DFT results

Formula  System  Method  Remark  Ru 3d5/2 core-level binding energy relative to EF (calibrated against one experimental peak) [eV]  XPS chemical shift of Ru 3d5/2 from the substrate component [eV]
bare Ru(0001)  surface Ru atom (bonded to H and 9 Ru, and to C and Si of the adsorbate; 0.1 Å above the adsorbate-free surface's top heavy atom; one of 2 alike) beside the adsorbed product of the step SiMe3(NMe2) → SiMe3* + NMe2*, coverage 0.99 per nm²  RPBE ΔSCF on r2SCAN+rVV10 geometries  its lab check passed, but had no case like this; the product may have lower forms  279.75  -0.25